Computed values

## B2 TiRh
r²SCAN results
reflectivity (450 nm): 44 %
reflectivity (550 nm): 41 %
reflectivity (633 nm): 38 %
reflectivity (650 nm): 37 %

## cubic Zr₆PtBi [Pm3̄]
r²SCAN results
reflectivity (450 nm): 58 %
reflectivity (550 nm): 67 %
reflectivity (633 nm): 73 %
reflectivity (650 nm): 73 %

## monoclinic Ca₂AuGa₃ [Cm]
r²SCAN results
reflectivity (450 nm): 57 %
reflectivity (550 nm): 57 %
reflectivity (633 nm): 56 %
reflectivity (650 nm): 56 %

## hexagonal LaAg₂Zn₃ [P6/mmm]
r²SCAN results
reflectivity (450 nm): 57 %
reflectivity (550 nm): 65 %
reflectivity (633 nm): 60 %
reflectivity (650 nm): 60 %

## tetragonal Sr₂Ni₄SnGe₃ [P4̄m2]
r²SCAN results
reflectivity (450 nm): 39 %
reflectivity (550 nm): 52 %
reflectivity (633 nm): 60 %
reflectivity (650 nm): 61 %

## monoclinic ordered CaGa₁.₅Al₀.₅ [Cm]
r²SCAN results
reflectivity (450 nm): 63 %
reflectivity (550 nm): 58 %
reflectivity (633 nm): 55 %
reflectivity (650 nm): 55 %

## tetragonal Sc₅PtCu₄ [P4/mmm]
r²SCAN results
reflectivity (450 nm): 27 %
reflectivity (550 nm): 39 %
reflectivity (633 nm): 53 %
reflectivity (650 nm): 55 %

## Sr3Ni4Si4 [Immm]
r²SCAN results
reflectivity (450 nm): 45 %
reflectivity (550 nm): 53 %
reflectivity (633 nm): 57 %
reflectivity (650 nm): 57 %

## CaAuGaAl2 [I4mm]
r²SCAN results
reflectivity (450 nm): 60 %
reflectivity (550 nm): 59 %
reflectivity (633 nm): 53 %
reflectivity (650 nm): 51 %

## orthorhombic Mg₂AuZn [Cmcm]
r²SCAN results
reflectivity (450 nm): 80 %
reflectivity (550 nm): 81 %
reflectivity (633 nm): 79 %
reflectivity (650 nm): 79 %

## monoclinic La₆N₂Se₃S [C2/m]
r²SCAN results
reflectivity (450 nm): 19 %
reflectivity (550 nm): 9 %
reflectivity (633 nm): 15 %
reflectivity (650 nm): 23 %

## orthorhombic Ca₃Mg₄Zn₄ [Immm]
r²SCAN results
reflectivity (450 nm): 73 %
reflectivity (550 nm): 74 %
reflectivity (633 nm): 69 %
reflectivity (650 nm): 68 %

## orthorhombic YMgNi₂In₄ [Amm2]
r²SCAN results
reflectivity (450 nm): 55 %
reflectivity (550 nm): 55 %
reflectivity (633 nm): 53 %
reflectivity (650 nm): 53 %

## tetragonal CaZrPd₂ [P4/mmm]
r²SCAN results
reflectivity (450 nm): 42 %
reflectivity (550 nm): 49 %
reflectivity (633 nm): 58 %
reflectivity (650 nm): 61 %

## cubic USi₃ [Pm3̄m]
r²SCAN results
reflectivity (450 nm): 55 %
reflectivity (550 nm): 58 %
reflectivity (633 nm): 59 %
reflectivity (650 nm): 61 %

## TiPd5Ag2 [I4/mmm]
r²SCAN results
reflectivity (450 nm): 65 %
reflectivity (550 nm): 69 %
reflectivity (633 nm): 68 %
reflectivity (650 nm): 66 %

## orthorhombic Zr₅Sn [Cmmm]
r²SCAN results
reflectivity (450 nm): 56 %
reflectivity (550 nm): 53 %
reflectivity (633 nm): 51 %
reflectivity (650 nm): 53 %

## orthorhombic Tb₃Cu₄Sn₄ [Immm]
r²SCAN results
reflectivity (450 nm): 49 %
reflectivity (550 nm): 48 %
reflectivity (633 nm): 47 %
reflectivity (650 nm): 48 %

## rhombohedral Sr₃LaRh₈ [R3m]
r²SCAN results
reflectivity (450 nm): 47 %
reflectivity (550 nm): 66 %
reflectivity (633 nm): 71 %
reflectivity (650 nm): 71 %

## Sr2Pd3AgSb4 [P-4m2]
r²SCAN results
reflectivity (450 nm): 27 %
reflectivity (550 nm): 39 %
reflectivity (633 nm): 58 %
reflectivity (650 nm): 60 %

## Ca3Au2In4 [C2/m]
r²SCAN results
reflectivity (450 nm): 54 %
reflectivity (550 nm): 63 %
reflectivity (633 nm): 65 %
reflectivity (650 nm): 64 %

## Ta3Nb2In [C2/m]
r²SCAN results
reflectivity (450 nm): 48 %
reflectivity (550 nm): 55 %
reflectivity (633 nm): 59 %
reflectivity (650 nm): 59 %

## YPdSi3 [I4mm]
r²SCAN results
reflectivity (450 nm): 58 %
reflectivity (550 nm): 56 %
reflectivity (633 nm): 56 %
reflectivity (650 nm): 57 %

## tetragonal Ce₂NiO₂Se₂ [P4̄m2]
r²SCAN results
reflectivity (450 nm): 19 %
reflectivity (550 nm): 20 %
reflectivity (633 nm): 27 %
reflectivity (650 nm): 29 %

## hexagonal Hf₆In₂Al [P6̄2m]
r²SCAN results
reflectivity (450 nm): 37 %
reflectivity (550 nm): 53 %
reflectivity (633 nm): 55 %
reflectivity (650 nm): 57 %

## BaMg4 [I4/mmm]
r²SCAN results
reflectivity (450 nm): 72 %
reflectivity (550 nm): 72 %
reflectivity (633 nm): 73 %
reflectivity (650 nm): 73 %

## monoclinic CrNb₂Se₄ [C2/m]
r²SCAN results
reflectivity (450 nm): 37 %
reflectivity (550 nm): 37 %
reflectivity (633 nm): 41 %
reflectivity (650 nm): 40 %

## V2Cr2Al [R-3m]
r²SCAN results
reflectivity (450 nm): 55 %
reflectivity (550 nm): 57 %
reflectivity (633 nm): 54 %
reflectivity (650 nm): 53 %

## trigonal CaLaCu₂Si₂ [P3̄m1]
r²SCAN results
reflectivity (450 nm): 34 %
reflectivity (550 nm): 53 %
reflectivity (633 nm): 50 %
reflectivity (650 nm): 51 %

## tetragonal TiCuGaSi [P4/nmm]
r²SCAN results
reflectivity (450 nm): 52 %
reflectivity (550 nm): 47 %
reflectivity (633 nm): 46 %
reflectivity (650 nm): 47 %

## Ca3Pd4Ge2 [C2/m]
r²SCAN results
reflectivity (450 nm): 39 %
reflectivity (550 nm): 53 %
reflectivity (633 nm): 63 %
reflectivity (650 nm): 64 %

## triclinic Au₅In₂Ge [P1]
r²SCAN results
reflectivity (450 nm): 71 %
reflectivity (550 nm): 76 %
reflectivity (633 nm): 78 %
reflectivity (650 nm): 79 %